crystal, symmetry, case, theory, remark, result
NiAl, Pm-3m, "Ta on Ni's site at the antiphase boundary on (110), with a shift of 1/2[1-11], after sliding sideways from the ideal structure", r2SCAN, -, nearest-neighbour distance of Ta at the site closest to the fault plane 2.538 Å; Bader charge of Ta far from the fault -1.64 e; Ta nearest-neighbour distance far from the fault plane 2.603 Å; V_rel (far from the fault) 12.2 Å³
BPSG with an atomic ratio B:P:Si = 3:2:14 (modeled as Si28B6P4O75), -, "reaction B-O + H2O → B-OH + H-O of one molecule with one B-O bond, one site selected for a low-lying product, d(B–O) = 1.36 Å, ∠B–O–Si = 149°, attacked B with 3 O neighbors, leaving O with 1 B and 1 Si", r2SCAN+rVV10, not checked against measurements; the glass is a bond-switching model, energy of the molecular precursor state relative to the gas-phase molecule plus the empty glass -0.62 eV
monoclinic (P21/c) HfO2 with Zr on 75% of the cation sites, -, "stress-free, one quasi-random Zr24Hf8O64 cell", r2SCAN, -, "direction-averaged clamped-strain static permittivity 19.5; lowest principal clamped static permittivity ε^S 16.0; median principal value of the static relative permittivity tensor, constant strain 20.3; highest principal static k value at fixed strain 22.1"
Heusler ScNi2Sn, No. 225, r2SCAN-relaxed structure, r2SCAN + spin-orbit coupling, -, ρ₀λ product (constant mean free path approximation) 13.0 ×10⁻¹⁶ Ω m²
SiI3OH adsorbed on Si-terminated tetragonal WSi2(112), -, -, detailed balance with unit sticking on rev-vdW-DF2, this method missed its lab check on binding energies, log₁₀ of the desorption rate coefficient in s⁻¹ at 200 °C 10.0; log₁₀ of the desorption rate coefficient in s⁻¹ at 300 °C 11.3; log₁₀ of the desorption rate coefficient in s⁻¹ at 400 °C 12.3
amorphous HfO2 with 6.7 OH/nm², -, "reaction O-H* + HfCl4 → O-HfCl3* + HCl at a full inhibitor layer of bis(dimethylamino)dimethylsilane (bound by SiMe2(NMe2)2 + H* → SiC4H12N* + C2H7N; 1.7 per nm²), 1.19 nm² periodic slab model", HSE06-D3(BJ)//r2SCAN+rVV10, not checked against measurements; one patch of a glass that a learned potential made, "transition-state energy referenced to the reactants at infinite separation -0.88 eV; barrier height measured from the adsorbed state 1.57 eV; change in transition-state energy on inhibition, inhibited minus uninhibited, most favourable site on each surface 0.89 eV"
free-standing (100) slab of polar orthorhombic (Pca21) ZrO2 with 6 cation layers, -, "polar axis: c, adsorbates: none", r2SCAN+rVV10, not checked against measurements, "average Bader charge per cation in cation layer 1 from each surface, both sides averaged 2.60 e; average Bader charge per cation in cation layer 2 from each surface, both sides averaged 2.67 e; average Bader charge per cation in cation layer 3 from each surface, both sides averaged 2.68 e"
gaseous BCl2(NEtMe), -, name: dichloro(ethylmethylamino)borane, binary-encounter-Bethe (BEB) theory on Hartree-Fock orbitals with an ωB97M-V threshold, not checked against measurements, Maxwellian electron-impact ionization rate coefficient at T_e = 2 eV 2.9e-16 m³/s; Maxwellian electron-impact ionization rate coefficient at T_e = 3 eV 2.6e-15 m³/s; Maxwellian electron-impact ionization rate coefficient at T_e = 5 eV 1.9e-14 m³/s; Maxwellian electron-impact ionization rate coefficient at T_e = 10 eV 1.1e-13 m³/s
gas-phase dissociation Mo(cod)(CO)⁻ → Mo(cod)⁻ + CO, -, "cod: 1,5-cyclooctadiene", ωB97M-V//ωB97X-D3(BJ), not checked against measurements; a ground state's spin is unsure; spin-contaminated, dissociation energy at 0 K 1.78 eV
SiH4* → SiH3* + H* on Rh(111) already carrying 4.0 × 10¹⁴ Cl adatoms/cm², -, periodic surface cell of 1.01 square nanometres, rev-vdW-DF2, this method missed its lab check on clean surfaces' barriers; any barrier to entering the layer is left out; no saddle was found on the path; further bonds break past the saddle, "apparent activation energy along the proposed path, relative to the reactant in the gas phase -0.41 eV"
cubic gallium monophosphide, -, "Cl diffusing interstitially, path: the lowest for long-range travel, charge +1", PBEsol, a rival form or path lies close; not checked against measurements, "lowest principal value of the elastic dipole difference, saddle point minus orientation-averaged ground state (positive = expansive) -3.6 eV; intermediate principal value of the saddle-point elastic dipole tensor relative to the orientation-averaged ground state (positive = expansive) 4.3 eV; largest principal value of the saddle-point elastic dipole tensor relative to the orientationally averaged ground-state dipole tensor (positive for lattice expansion) 4.6 eV"
diamond (carbon), -, "NV center, charge -2, spin 1/2, about Cs symmetry, nucleus: N with 3 C at 1.46 Å, part of the defect, 2.73 Å from the atom with the most spin", HSE06, -, isotropic hyperfine parameter A_iso of ¹⁴N -2.59 MHz; ¹⁴N anisotropic hyperfine constant b (A∥ = a + 2b) -0.17 MHz; ¹⁴N NQCC -7.44 MHz; asymmetry parameter η 0.01; N↑ − N↓ in the atom's Voronoi cell 0.005 electrons; integrated s spin density inside the atomic PAW sphere -0.001 electrons
clean C54-TiSi2(001), -, "reaction Ru(cymene)(chd) → Ru(chd)* + cymene* (Ru(cymene)(chd) = (1,3-cyclohexadiene)(p-cymene)ruthenium), 1.57 nm² periodic slab model", optB88-vdW//r2SCAN+rVV10, r2SCAN+rVV10 missed its lab check on barriers; a higher saddle may lie on the way; a lower path may exist; its electronic state is in doubt; other bonds change too; the adsorbed molecule has a nearly broken bond; the saddle covers only part of the step; the saddle may be that of another motion; the slab has a lower form, barrier height measured from the adsorbed state 0.74 eV
Ge–O bond cleavage in GeH2(SiH3)-OH (a cluster model of SiGe) by HF in aqueous solution, -, "plus 3 explicit H2O, etchant conc. 1 M, proceeding associatively", DLPNO-CCSD(T)/CBS//B3LYP-D4 plus ωB97M-V/SMD solvation, this method missed its lab check, ΔG‡ at 25 °C (maximum rise in G from the reactants or any prior minimum) 84.0 kJ mol⁻¹; base-10 logarithm of the per-bond Eyring rate in s⁻¹ at 25 °C and an etchant concentration of 1 mol L⁻¹ -1.9
amorphous Al2O3 with 7.2 OH/nm², -, "tricarbonyl(cycloheptatriene)molybdenum adsorbed on a full inhibitor layer of (dimethylamino)trimethylsilane (bound by SiMe3(NMe2) + H* → SiC3H9* + C2H7N; 2.7 per nm²), 1.11 nm² periodic slab model", transition-state theory on optB88-vdW//r2SCAN+rVV10, not checked against measurements; one patch of a glass that a learned potential made; the slab has a lower form; with estimated vibrations, activation energy for molecular desorption from the Arrhenius equation at 250 °C 0.90 eV; log10 of the molecular desorption rate constant in s⁻¹ at 150 °C 7.2; log10 of the molecular desorption rate constant in s⁻¹ at 250 °C 9.2; log10 of the molecular desorption rate constant in s⁻¹ at 350 °C 10.6
layered hexagonal (held flat) GaN with Sc on 8.33% of the cation sites, -, "clamped to the wurtzite phase's (0001) plane at -1% biaxial strain, one quasi-random Ga44Sc4N48 cell", HSE06 on r2SCAN+rVV10 geometries, not checked against measurements, total energy relative to the wurtzite-structure film 565.8 meV per formula unit
two-atom system of uncharged Ge and I in free space, -, "lowest-lying state found, measured from the free-atom dissociation limit", scalar-relativistic LDA, not checked against measurements, interaction energy ΔE_int at 0.7 Å 812.7 eV; interaction energy ΔE_int at 0.8 Å 493.4 eV; interaction energy ΔE_int at 0.9 Å 301.1 eV; interaction energy ΔE_int at 1 Å 188.1 eV; interaction energy ΔE_int at 1.1 Å 120.9 eV; interaction energy ΔE_int at 1.2 Å 79.31 eV
the gas-phase reaction SiCl(CH3)3 + Si(CH3)(OSiH3)3 → Si(CH3)4 + SiCl(OSiH3)3, -, second reactant: a molecular model of a methyl; surface modeled: a low-k organosilicate, ωB97M-V//ωB97X-D3(BJ), "not checked against measurements; another of the model's groups binds in the highest saddle, which may lie too low", relative enthalpy ΔH of the singlet TS in step 2 of 2 at 298 K (separated reactants as zero) 221.4 kJ mol⁻¹
"In-Ga-Zn oxide (amorphous, 3:2:1 metal atomic ratio)", -, "In atom (neighbours O at 2.10, 2.17, 2.24, 2.24, 2.25 and 2.40 Å; nearest metal Ga at 3.06 Å; 4.6 Å from the defect) at an O vacancy (charge +1; the missing O was bonded to 3 In and 1 Ga; nearest metals Ga at 1.8 Å, In at 2.3 Å, In at 2.6 Å, In at 2.7 Å and In at 3.7 Å)", r2SCAN, a learned potential made the glass; this form is never the stable one in HSE06, local s spin magnetization inside the PAW sphere 0.003 electrons; n_p↑ − n_p↓ within the atomic PAW sphere 0.001 electrons; d-projected spin population within the atomic PAW sphere 0.000 electrons
aqueous half-reaction [FeF4(H2O)2]⁻ + e⁻ ⇌ [FeF4(H2O)2]²⁻, -, -, PBE0-D3(BJ)/SMD//B3LYP-D4 with 12 explicit outer waters, the method's mean absolute error on like measurements is 0.19 V; a structure keeps a stray imaginary mode, E⁰ vs. standard hydrogen electrode 0.04 V
SiClF adsorbed on Co/Si-terminated CoSi2(110), -, -, rev-vdW-DF2, -, smallest bond length between Si of the adsorbate and Co of the surface 2.19 Å; shortest Si-Si bond length at the adsorbate/surface interface 2.42 Å; F-Si bond length of the adsorbed species 1.61 Å; Si-Cl bond length of the adsorbed species 2.07 Å
4-atom Ag nucleus on a Pt(111) substrate, -, "lowest-energy structure found, unreacted with the surface", PBEsol, the same calculation in r2SCAN+rVV10 missed its lab check, "binding energy per atom relative to isolated adatoms (positive = bound) 0.15 eV; single-atom removal energy, referenced to an isolated adatom on the surface 0.24 eV; E/atom above the bulk metal 0.05 eV; average binding energy per atom of the supported cluster, free-atom reference (positive = bound) 3.04 eV; fragmentation energy into adsorbed clusters of 2 and 2 atoms 0.44 eV"
TiP-type zirconium monoarsenide, -, r2SCAN-relaxed structure, r2SCAN, -, "ρ₀λ product along a (constant mean free path approximation) 23.4 ×10⁻¹⁶ Ω m²; product of bulk resistivity and electron mean free path for current along c, with constant mean free path 39.1 ×10⁻¹⁶ Ω m²; ρ_0λ from the directionally averaged conductivity in the constant-mean-free-path approximation 27.0 ×10⁻¹⁶ Ω m²"
gas-phase dissociative ionization e⁻ + MoEtCl4 → MoEtCl3 + Cl⁺ + 2 e⁻, -, -, B2GP-PLYP-D3(BJ)//ωB97X-D3(BJ), not checked against measurements, "E_th (thermochemical, 0 K) 15.15 eV"